H2 adsorbed on Si-terminated tetragonal WSi2(112) precovered with 12.1 O per nm², 1.24 nm² cell; rev-vdW-DF2 (remark: the surface itself rearranges; may include a further rebuilding of the surface); H-H bond length of the adsorbed species: 0.75 angstrom
H<sub>2</sub> on N/Ir(111) at an N precoverage of 5.8 atoms/nm², simulation cell of 1.03 nm² in the surface plane; rev-vdW-DF2 (remark: a stray imaginary mode, so a lower structure may lie near); H-H bond length of the adsorbed species: 0.75 angstrom
H<sub>2</sub> on the Al/Ni-terminated (110) surface of NiAl at an initial H coverage of 14.9 atoms nm⁻², simulation cell of 0.94 nm² in the surface plane; rev-vdW-DF2; H-H bond length of the adsorbed species: 0.75 angstrom